Simulation summary

transition-state theory on rev-vdW-DF2//r2SCAN+rVV10 predicts that H2 adsorbed on amorphous HfO₂ at an OH density of 6.7 per nm² on which Ru(dmpd)2 has reacted with a surface O-H* to give O-Ru(dmpd)* and Hdmpd (1.19 nm² cell) (remark: not checked against measurements; one patch of a glass that a learned potential made; the precursor's own reaction is doubtful) has a log10 of the rate coefficient for molecular desorption in s⁻¹ at 150 °C of 12.7.
transition-state theory on rev-vdW-DF2//r2SCAN+rVV10 predicts that H2 adsorbed on a full inhibitor layer of benzenethiol (bound by PhSH → C6H5S* + ½ H2; 2.0 per nm²) on bare (110) face of tungsten (1.48 nm² cell) (remark: r2SCAN+rVV10 missed its lab check on layers' densities and losses) has a log10 of the rate coefficient for molecular desorption in s⁻¹ at 150 °C of 12.7, a log10 of the rate coefficient for molecular desorption in s⁻¹ at 250 °C of 12.6, a log10 of the rate coefficient for molecular desorption in s⁻¹ at 350 °C of 12.6 and a log10 of the rate coefficient for molecular desorption in s⁻¹ at 450 °C of 12.5.
transition-state theory on optB88-vdW//r2SCAN+rVV10 gives (cyclopentadienyl)indium adsorbed on a full inhibitor layer of aniline (bound by aniline → C6H6N* + ½ H2; 4.5 per nm²) on bare TiN(100) slab (1.78 nm² cell) (remark: not checked against measurements; its electronic state is in doubt; with estimated vibrations) a log10 of the rate coefficient for molecular desorption in s⁻¹ at 150 °C of 12.9.
transition-state theory on HSE06-D3(BJ)//r2SCAN+rVV10 predicts that bis(1-dimethylamino-2-propoxo)copper adsorbed on a full inhibitor layer of (dimethylamino)trimethylsilane (bound by SiMe3(NMe2) + H* → SiC3H9* + C2H7N; 2.8 per nm²) on amorphous SiO₂ with 4.1 OH/nm² (1.45 nm² cell) (remark: not checked against measurements; crowded by its periodic images; one patch of a glass that a learned potential made; the slab has a lower form; with estimated vibrations) has a log10 of the rate coefficient for molecular desorption in s⁻¹ at 150 °C of 11.3 and a log10 of the rate coefficient for molecular desorption in s⁻¹ at 250 °C of 12.8.
transition-state theory on rev-vdW-DF2//r2SCAN+rVV10 predicts that HfCl4 adsorbed on a full inhibitor layer of aniline (bound by aniline → C6H6N* + ½ H2; 3.7 per nm²) on bare (110) face of copper (1.08 nm² cell) (remark: not checked against measurements; with estimated vibrations) has a log10 of the rate coefficient for molecular desorption in s⁻¹ at 150 °C of 12.3.
transition-state theory on optB88-vdW//r2SCAN+rVV10 predicts that tricarbonyl(2,3-dimethylbutadiene)ruthenium adsorbed on (0001) face of beta-Si₃N₄ with a mixed termination of 6.0 Cl and 6.0 NH per square nanometre (1.50 nm² cell) (remark: not checked against measurements) has a log10 of the rate coefficient for molecular desorption in s⁻¹ at 150 °C of 11.8 and a log10 of the rate coefficient for molecular desorption in s⁻¹ at 250 °C of 13.0.
transition-state theory on HSE06-D3(BJ)//r2SCAN+rVV10 predicts that MoO2Cl2 adsorbed on a full inhibitor layer of butanethiol (bound by BuSH + NH2* → C4H9S* + NH3; 3.4 per nm²) on Si(100)-(2×1), with one NH2 and one H on each dimer, and every NH2 on the same side of the row (1.18 nm² cell) (remark: not checked against measurements; with estimated vibrations) has a log10 of the rate coefficient for molecular desorption in s⁻¹ at 250 °C of 12.9.
transition-state theory on optB88-vdW//r2SCAN+rVV10 predicts that MoOF4 adsorbed on a full inhibitor layer of acetylacetone (enol) (bound by Hacac + OH* → C5H7O2* + H2O; 3.6 per nm²), less one molecule per cell, on amorphous Al₂O₃ with 7.2 OH/nm² (1.11 nm² cell) (remark: not checked against measurements; one patch of a glass that a learned potential made; the slab has a lower form; with estimated vibrations) has a log10 of the rate coefficient for molecular desorption in s⁻¹ at 250 °C of 6.4, a log10 of the rate coefficient for molecular desorption in s⁻¹ at 400 °C of 9.0 and a log10 of the rate coefficient for molecular desorption in s⁻¹ at 550 °C of 10.6.